We ran MACE-MPA-0 (machine-learned potential) on SnPbS<sub>2</sub> (Fd-3m, No. 227) and found that its energy relative to the R-3m ordering is 0.286 meV atom⁻¹.

We ran PET-OMAD-S (machine-learned potential) on ScGaN2 (Imma) and found that its energy relative to the R-3m ordering is 27.31 meV atom⁻¹.